Computed values

formula; symmetry; theory; result
Bi2Li3Pr; P-3m1, trigonal; r2SCAN; "field gradient Vzz (Bi) 2.73 ×10²¹ V/m²; field gradient's asymmetry (Bi) 0.00; quadrupole coupling size (Bi) 27.8 MHz; highest NQR line (Bi) 4.64 MHz"
Ag4BaMg8; I4/mmm, tetragonal; r2SCAN; "field gradient Vzz (Ba) 4.34 ×10²¹ V/m²; field gradient's asymmetry (Ba) 0.00; quadrupole coupling size (Ba) 24.8 MHz; highest NQR line (Ba) 12.4 MHz; field gradient Vzz (Ag) -4.13 ×10²¹ V/m²; field gradient's asymmetry (Ag) 0.26"
Cu3GaLa2; Pmm2, orthorhombic; r2SCAN; "field gradient Vzz (Ga) 9.56 ×10²¹ V/m²; field gradient's asymmetry (Ga) 0.30; quadrupole coupling size (Ga) 39.5 MHz; highest NQR line (Ga) 20.1 MHz"
Al8Mn4Sc; I4/mmm, tetragonal; r2SCAN; "field gradient Vzz (Sc) 0.55 ×10²¹ V/m²; field gradient's asymmetry (Sc) 0.00; quadrupole coupling size (Sc) 2.94 MHz; highest NQR line (Sc) 0.631 MHz; field gradient Vzz (Mn) -3.27 ×10²¹ V/m²; field gradient's asymmetry (Mn) 0.00"
Zr2C; Pnma; r2SCAN; "field gradient Vzz (C) 0.50 ×10²¹ V/m²; field gradient's asymmetry (C) 0.08"
N4Na2NpTh; P2/m, monoclinic; r2SCAN; "field gradient Vzz (Th) 78.8 ×10²¹ V/m²; field gradient's asymmetry (Th) 0.54; quadrupole coupling size (Th) 5923 MHz; highest NQR line (Th) 1689 MHz"
Ga11La6O28Ta; C2, monoclinic; r2SCAN; "field gradient Vzz (Ta) -12.8 ×10²¹ V/m²; field gradient's asymmetry (Ta) 0.18; quadrupole coupling size (Ta) 981 MHz; highest NQR line (Ta) 210 MHz"
Zn3MnCr8Te16; R3m; r2SCAN+rVV10; "field gradient Vzz (Mn) -0.12 ×10²¹ V/m²; field gradient's asymmetry (Mn) 0.00; quadrupole coupling size (Mn) 0.992 MHz; highest NQR line (Mn) 0.298 MHz"